Q: What does r2SCAN+rVV10 give for a surface O atom (bonded to H and Si, and to Ga of the adsorbate; 0.1 Å below the adsorbate-free surface's top heavy atom) beside the adsorbed product of the step O-GaMe2* + H2O → O-GaMe(OH)* + CH4 (earlier: GaMe3 binds at O-H and loses Me as CH4) on α-cristobalite SiO₂(101) slab with single (Q3) silanols at a coverage of 4.9 nm⁻² (coverage 0.61 × 10¹⁴ cm⁻²) (remark: the product may have lower forms)?
A: The length of the O–H bond is 0.97 Å, the length of the O–Si bond is 1.67 Å and the bond length between surface O and adsorbate Ga is 2.16 Å.

Task: estimate the r2SCAN+rVV10 result for an O atom (in CH4AlO; bonded to H and Al; accepting an H bond from O) of the adsorbed product of the step O-AlMe2* + H2O → O-AlMe(OH)* + CH4 (earlier: AlMe3 monomer binds at O-H and loses Me as CH4) on hydroxylated α-Al₂O₃(0001) surface with 15.3 bridging OH groups per nm² (coverage 0.73 × 10¹⁴ cm⁻²) (remark: the product may have lower forms).
Answer: length of the O–H bond 0.96 Å, length of the O–Al bond 1.78 Å, H-bond distance as acceptor, measured to the H on the donor O 1.75 Å and height h above the top non-H atom of the adsorbate-free slab 2.2 Å